{"formula": "corundum (Al2O3)", "case": "N_i defect, charge +2, spin 1/2, about C1 symmetry, nucleus: O with 4 Al at 1.87 to 2.00 Å, 2.32 Å from the atom with the most spin", "xc": "hybrid DFT (HSE06)", "remark": "a lower, rearranged state exists", "Fermi contact hyperfine coupling a_iso of ¹⁷O [MHz]": -13.4, "¹⁷O anisotropic HFCC A_aniso (A∥ = A_iso + 2A_aniso) [MHz]": -9.23, "eQV_zz/h at the ¹⁷O nucleus [MHz]": 2.47, "η_EFG": 0.10, "net unpaired spin inside the atomic Voronoi polyhedron [electrons]": 0.049, "N_s↑ − N_s↓ in the atom's PAW sphere [electrons]": 0.002}
{"formula": "a vacancy of S in free-standing monolayer SnS (puckered)", "xc": "rev-vdW-DF2", "remark": "its spin or shape changed in this method; such values missed their lab check", "transition level ε(+/0) measured from the VBM [eV]": 0.38, "transition level ε(+/0) measured down from the CBM [eV]": 1.12, "(+1/0) charge transition level relative to the vacuum level [eV]": -4.41}
{"formula": "non-crystalline In–Ga–Zn oxide with [In]:[Ga]:[Zn] = 3:1:2", "case": "36 In atoms, quenched structure 5, no defects", "xc": "r²SCAN with semicore states", "remark": "such values missed their lab check, which had only other elements; a learned potential made the glass", "mean absolute C_Q(¹¹⁵In) (all sites) [MHz]": 213, "mean indium-115 quadrupolar coupling magnitude C_Q for the 4 atoms with 4 oxygen nearest neighbours [MHz]": 263, "mean indium-115 quadrupolar coupling magnitude C_Q for the 20 atoms with 5 oxygen nearest neighbours [MHz]": 213, "mean indium-115 quadrupolar coupling magnitude C_Q for the 12 atoms with 6 oxygen nearest neighbours [MHz]": 197}
{"formula": "gaseous Ga(MeCp)Me", "case": "name: methyl(methylcyclopentadienyl)gallium", "xc": "PBE0-D3(BJ)//ωB97X-D3(BJ)", "remark": "not checked against measurements", "vertical ionisation energy (VIE) [eV]": 6.68, "adiabatic ionization energy [eV]": 5.23, "electron affinity at the fixed neutral geometry [eV]": 0.66, "electron affinity (adiabatic, anion rearranged) [eV]": 1.52, "anion vertical detachment energy (after anion rearrangement) [eV]": 2.19}
{"formula": "incoming H atom adsorbed on Ir(111) with 7.8 Si per nm² already on the surface", "case": "lateral cell area: 1.03 nm²", "xc": "RPBE//rev-vdW-DF2", "remark": "the same calculation in rev-vdW-DF2 missed its lab check on clean surfaces", "E_f [reference species: H2(g)] [eV]": -0.38, "adsorption energy penalty vs. the clean surface (positive = weaker binding) [eV]": -0.01}
{"formula": "rhombohedral Sb2Te3", "sg": "R-3m", "case": "Mo on Sb's site, with the pure elements as reservoirs", "xc": "hybrid DFT (HSE06)", "remark": "an unsure finite-size correction; a hybrid suits this metal reservoir poorly; not checked against measurements", "defect formation enthalpy with the Fermi energy at midgap [eV]": 0.05, "ground-state defect charge for E_F − E_V = E_g/2 [e]": 0.00, "E_f(q = 0, E_F = E_VBM) [eV]": 0.05}
{"formula": "non-crystalline In–Ga–Zn oxide with [In]:[Ga]:[Zn] = 1:1:2", "case": "O atom (bonded to 2 In, 1 Ga and 1 Zn at 1.85 to 2.47 Å), quenched structure 3, no defects", "xc": "LAK on r²SCAN geometries", "remark": "such values missed their lab check; a learned potential made the glass", "¹⁷O quadrupolar coupling constant C_Q [MHz]": 1.11}
{"formula": "anion dissociation (GeClBr2⁻ → GeBr2⁻ + Cl, gas phase)", "xc": "ωB97M-V//ωB97X-D3(BJ)", "remark": "not checked against measurements", "reaction energy for dissociation at 0 K [eV]": 4.26}